First-principles data

When Mg:Hf0.5Zr0.5O2 in the non-polar Pbcn phase, with Mg on 3.12% of cation sites and compensating V_O on 1.56% of O sites (unstressed, disorder represented by a single Zr16Hf15MgO63 quasirandom cell) is calculated with r2SCAN (remark: not checked against measurements), the shortest edge of the pseudocubic cell is 4.953 Å, the middle edge of the pseudocubic cell is 5.226 Å and the longest edge of the pseudocubic cell is 5.712 Å.

When an O atom (bonded to 2 In and 2 Zn; 3.00 Å from the defect) at an O vacancy (charge +2; the missing O was bonded to 1 In, 1 Ga and 2 Zn; nearest metals Zn at 2.1 Å, Zn at 2.1 Å, In at 2.4 Å, Ga at 2.6 Å and In at 3.0 Å) in amorphous In-Ga-Zn-O (In:Ga:Zn = 2:1:3) is calculated with LAK on r2SCAN geometries (remark: such values missed their lab check; a learned potential made the glass), the quadrupole coupling C_Q of ¹⁷O is 2.63 MHz.

We ran RPBE ΔSCF on r2SCAN+rVV10 geometries on a Si atom (in SiH; bonded to H, and to 3 W of the surface) of reacted SiH4 (split into SiH3 (on W) and H (on W)) on uncovered (110) face of tungsten (surface coverage 0.88 nm⁻²) (remark: its lab check passed, but had no case like this; other products may be lower) and found that its core-level Si 2p3/2 binding energy (from the Fermi level, calibrated to one measured line) is 99.78 eV.

When an ordered alloy formed by replacing 1 out of every 16 Si atoms with Te in Si in Fd-3m (neutral Si15Te supercell, space group F-43m, (111)[11-2] shear, all other stress components relaxed) is calculated with HSE06 on r2SCAN geometries (remark: not checked against measurements; a rough estimate, from a coarse k-mesh; another distortion may set in much earlier; the functionals may not fail in the same way; earlier instabilities weren't tested), the ideal shear strength (estimated at r2SCAN's peak strain) is 8.03 GPa.

We ran ωB97M-V//r2SCAN+rVV10 with a CCSD(T) cluster correction on the etch step (*O)Si(CH3)3 + HF(g) + HF(g) → *OH + HF(g) + SiF(CH3)3(g) (HF breaking the last Si-O back bond, with a second HF as the proton's relay) on trimethylsilyl-passivated SiO2 (101) surface (α-cristobalite model) with 2.4 ≡Si-O-SiMe3 and 2.4 OH per nm² (in-plane supercell area: 1.63 nm2) (remark: not checked against measurements) and found that its co-adsorption energy of both molecules before reaction (negative if bound) is -1.17 eV, its reaction energy (from the separated reactants to the separated products) is -0.28 eV, its reaction energy (from the separated reactants to the adsorbed products, before desorption) is -1.05 eV and its desorption energy of both gaseous products is 0.77 eV.

We ran r2SCAN+rVV10 on HfF4 on clean Cu(111) (adsorbed without dissociation, 1.14/nm²) and found that its net Bader charge on the adsorbate is -0.22 e and its work function change on adsorption is 0.77 eV.

When the aqueous cleavage of the Ge-Si bond of Ge(OH)3-SiH3 (a cluster model of SiGe) by HF2⁻ (3 further explicit waters, etchant at 1 mol/L, associative path) is calculated with ωB97M-V/SMD//B3LYP-D4 (remark: this method missed its lab check), the Gibbs energy of the product complex relative to the separated reactants (25 °C) is -3.4 kJ/mol.

We ran rev-vdW-DF2 on r2SCAN+rVV10 geometries on the reaction As-As + H2O → As-OH + H-As of one molecule with one As-As bond in As2Se3 in the amorphous state (at one 2.57 Å bond picked for a low transition state and for a low product, with the attacked As bonded to 2 Se and 1 As, and the leaving As to 2 Se and 1 As at angles of 97° and 98° to the bond) (remark: barely checked against measurements; a learned potential made the glass; probably about 0.2 eV too low, to judge by coupled cluster on molecules; a higher saddle may lie on the way) and found that its transition-state energy (relative to the free gas and the empty glass) is 0.86 eV and its activation barrier (from the molecule's lowest state beside the bond) is 1.19 eV.

When the aqueous oxidation of the Si-As bond of Si(OH)3-AsH2 (a cluster model of arsenic-doped silicon) by peracetic acid (3 more waters included explicitly, 1 mol dm⁻³ etchant, oxidation proceeds stepwise) is calculated with ωB97M-V/SMD//B3LYP-D4 (remark: this method missed its lab check; B3LYP-D4 and ωB97M-V disagree, so the saddle may be misplaced), the gas-phase electronic part of the Gibbs energy barrier at 25 °C is 26.9 kJ/mol, the continuum solvation part of the Gibbs energy barrier at 25 °C is 0.6 kJ/mol, the zero-point part of the Gibbs energy barrier at 25 °C is 5.4 kJ/mol, the thermal enthalpy part of the Gibbs energy barrier at 25 °C is -1.0 kJ/mol and the entropic (-TΔS) part of the Gibbs energy barrier at 25 °C is 56.3 kJ/mol.

When an O atom (neighbours Zn at 1.96 Å (which has 4 O), In at 2.12 Å (5 O), In at 2.13 Å (5 O), In at 2.23 Å (5 O); 3.53 Å from the defect) at an O vacancy (charge +2; the missing O was bonded to 4 In; nearest metals In at 1.8 Å, In at 2.3 Å, In at 2.7 Å, In at 2.7 Å and In at 3.4 Å) in amorphous In-Zn oxide (In:Zn = 1:1) (1 eV broadening, energy scale calibrated to ZnO's measured peak) is calculated with r2SCAN with a full core hole (remark: such values missed their lab check; a learned potential made the glass; the structure isn't a minimum in HSE06; includes a lasting rearrangement of the glass), the onset of the O K-edge absorption (where the cross-section reaches 0.25 Mb) is 531.94 eV, the centroid of the O K-edge absorption (over 528 to 548 eV) is 538.48 eV, the peak energy of the O K-edge absorption (1st of 2 peaks) is 533.5 eV and the peak energy of the O K-edge absorption (2nd of 2 peaks) is 537.9 eV.

We ran PBEsol on HSE06 geometries on a C(Si)-B(Si) pair in beta-Si3N4 (charge +1, spin 1, about Cs symmetry, nucleus: Si with 4 N at 1.70 to 1.81 Å, 1.81 Å from the atom with the most spin) (remark: the isotropic part lacks core polarization) and found that its isotropic ²⁹Si hyperfine coupling a is 17.2 MHz and its axial ²⁹Si hyperfine coupling b (A∥ = a + 2b) is 0.63 MHz.

When an O atom (bonded to 2 Ga and 1 Zn; 3.29 Å from the defect) at interstitial H (charge -1; as a hydroxyl; nearest metals Zn at 2.6 Å, Ga at 2.6 Å, In at 2.8 Å, Ga at 2.9 Å and Zn at 3.3 Å) in amorphous In-Ga-Zn-O (In:Ga:Zn = 3:2:1) is calculated with r2SCAN (remark: not checked against measurements; a learned potential made the glass; metals trap two of the electrons, and in HSE06 such forms are almost never as stable as charge +1; includes a lasting rearrangement of the glass; without the cell's charged background, about 0.2 eV higher per unit of positive charge; with the core hole its sign may differ), the initial-state O 1s binding-energy shift (relative to its element's mean in the defect-free film) is -0.30 eV and the initial-state O 1s binding-energy shift (relative to the same atom without the defect) is 0.01 eV.

When the reactant adduct in the vapor-phase ligand-exchange step WF6 + AlH3 → WHF5 + AlH2F (multiplicity: singlet) is calculated with ωB97M-V//ωB97X-D3(BJ) (remark: not checked against measurements), the enthalpy at 298 K relative to the separated reactants is -17.4 kJ/mol.

When Zr-doped InGaZnO4 (R3m, 11.1% of Ga sites substituted, 1.4×10²¹ cm⁻³) (non-SOC calculation, crystal with distinct Ga and Zn layers, ordered array of charge-neutral dopants, undoped lattice constants from r2SCAN) is calculated with TASK on r2SCAN geometries (remark: the same calculation in HSE06 missed its lab check), the Fermi level above the valence band edge is 3.967 eV, the rise of the absorption edge is 1.312 eV, the optical effective mass of the electrons is 0.482 m_e and the unscreened plasma energy is 1.98 eV.

We ran PBEsol on rutile TiO2 with 2 Ti replaced by Al and 1 oxygen vacancy in a supercell of 8 formula units (lowest arrangement found, (110) film strained 50% of the way to the lattice of SnO2, space group P1, the ideal rutile cell's axes a ≤ b, single domain at 0 K and fixed strain) (remark: the same calculation in r2SCAN+rVV10 missed its lab check; functionals disagree on whether it's polar; the field probably drives it into or near another form; the cell is polar, so this may be a frozen ferroelectric's response; its symmetry isn't settled; undoped rutile TiO2 comes out much too soft) and found that its permittivity between fields of ±1 MV/cm (normal to the film) is 129, its polarization induced by 1 MV/cm (normal to the film, in the stiffer sense) is 3.50 μC/cm² and its energy density stored at 1 MV/cm (normal to the film, in the stiffer sense) is 1.66 J/cm³.

We ran r2SCAN on r2SCAN+rVV10 geometries on a Cl atom (bonded to Ru of the surface; one of 3 alike) of reacted InCl3 (split into In (on Ru) and 3 × Cl (on Ru)) on Ru(0001) slab with an ordered (2×2) overlayer of O adatoms in threefold hcp positions (¼ monolayer) (surface coverage 0.99 nm⁻²) (remark: other products may be lower) and found that its Bader charge of Cl (ground state) is -0.51 e, its Bader charge of Cl (with the core hole, counting its charge) is 0.00 e and its adsorbate's gain of Bader electrons with the core hole (which overstates the charge transfer) is 0.59.